Simulation summary

## C vacancy near the interface of SiO2 on the (11-20) face of 4H-SiC, in 4H-SiC, 6.9 Å from interface 1, site coordinated by 4 Si
hybrid DFT (HSE06) results
remark: one site in one model
total spin magnetization in charge state 0: 0.00 μ_B
shortest Si-Si distance across the vacancy in charge state 0: 2.72 Å